[r2SCAN+rVV10] a-Ga–Ge–Se–S (23 at.% Ga, 10 at.% Ge, 54 at.% Se and 13 at.% S) (remark: a learned potential made the glass): high-frequency dielectric constant = 6.66, static permittivity ε_s = 10.8